DFT results

Q: What does GGA-PBE give for ZrWSi₂O₈ (#6) (lattice fixed to that of WGeSi₂O₈)?
A: The computed band gap is 0.00 eV.